Computed values

| Crystal | Space group | Case | Method | Remark | Nearest-neighbour distance d_NN of Mo (neighbour: O), charge +4 [Å] | off-center displacement of Mo (charge state +4) [Å] | Nearest-neighbour distance d_NN of Mo (neighbour: O), charge +3 [Å] | off-center displacement of Mo (charge state +3) [Å] | Nearest-neighbour distance d_NN of Mo (neighbour: O), charge +2 [Å] | off-center displacement of Mo (charge state +2) [Å] |
|---|---|---|---|---|---|---|---|---|---|---|
| rhombohedral barium titanate | No. 160 | substitutional Mo on the Ba site | HSE | this charge state isn't settled | 1.64 | 1.17 | 1.64 | 1.10 | 1.97 | 1.14 |